Computed values

Formula & Case & Functional & Remark & XPS chemical shift of Bi 4f7/2 vs. Bi bonded to 3 Cl in BiCl3(g) [eV] \\
\hline
(101) surface of α-cristobalite SiO2 with a single-silanol density of 4.9 nm⁻² & Bi atom (in C6H18BiClSbSi2; bonded to Cl and Sb, and to O of the surface) of the adsorbed product of the step O-BiCl2* + Sb(SiMe3)3 → O-BiCl(Sb(SiMe3)2)* + SiMe3Cl (earlier: BiCl3 binds at O-H and loses Cl as HCl), surface coverage 0.61 nm⁻² & PBEsol ΔSCF on r2SCAN+rVV10 geometries & not checked against measurements; the product may have lower forms; less sure, as electrons probably drifted into a level that the hole pulls down & -2.18 \\